Calculated properties

HSE06 gives orthorhombic CdHg2ZnTe4 (Amm2) a formation energy from the elements of -0.4 eV/atom.
r²SCAN gives zinc-blende MgSe (F-43m) (+3.6% shear strain between [001] and [110]) a strain energy of 2.857 meV atom⁻¹ and a stress in shear of 0.958 GPa.
RPA@r2SCAN gives tetragonal LaScCo4Ni2C2 (I4/mmm) (remark: doubtful: the cell and its end members may not have kept one structure) an E_mix (ref. ScCo2NiC and LaCo2NiC, both P4/mmm) of 31.70 meV atom⁻¹.
PBEsol predicts that trigonal Li2BaCaSb2 (P-3m1) has a bulk modulus B_0 of 37 GPa.
HSE06 predicts that monoclinic Mn5S4Se (Cm) (on the lattice of Cd5S4Se) has a largest atomic spin magnetic moment of 4.641 μB.
PBEsol+D3(BJ) predicts that tetragonal In2Al2AsSb3 (P-4m2) (remark: doubtful: it includes the strain energy of another functional's geometry) has a formation energy from the elements of 0.0 eV/atom.
r2SCAN+rVV10 predicts that orthorhombic GaAl2P2As (Imm2) has an atomic volume of 21 Å³ per atom.
r²SCAN gives orthorhombic Li2PbS3 (Imm2) (on the lattice of Li2SnS3) a mean distance to the closest neighbouring atom of 2.397 Å and a Pb-site bond length averaged over the 4 nearest neighbours of 2.502 Å.
PBEsol predicts that InPS3Se (P1) has a softest optical mode frequency at q = 0 (negative if unstable) of 61.72 cm-1, an average ε_∞ of 6.463 and a direction-averaged n(0) of 2.542.
PBEsol gives cubic Co3Al (Fm-3m) a near-Fermi-level density of states (DOS, window half-width ≈ 0.2 eV) of 1.182 states/eV per atom, a mean carrier speed at the Fermi energy of 2.178 10⁵ m/s, a spin polarization near E_F of -63.56 % and a largest atomic spin magnetic moment of 1.686 μB.
Stillinger-Weber (force field) gives CdZnSSe (R3m) (-1.5% uniaxial strain along [0001]) an atomic volume of 23 Å³ per atom.
PBEsol gives tetragonal Ti6Ni4InGa (I4/mmm) a bulk modulus B_0 of 145 GPa.
r²SCAN predicts that rhombohedral CdInBiTe (R3m) has an atomic volume of 37 Å³ per atom.
r²SCAN gives monoclinic Sc3Co6AlIn2 (C2/m) a density ρ of 7.326 g/cm3, a mean distance to the closest neighbouring atom of 2.587 Å, an a-axis lattice constant of 8.707 Å, a b lattice parameter of 5.966 Å, a c lattice constant of 6.746 Å and a conventional-cell β of 105.4 deg.
r2SCAN+D3(BJ) predicts that LuAlBr5Cl (P1) (remark: doubtful) has an average electron effective mass of 0.80 m0.
RPA@r2SCAN gives monoclinic Ba2SeS2 (C2/m) (remark: doubtful: it includes the strain energy of another functional's geometry) a formation energy from the elements of -1.9 eV/atom.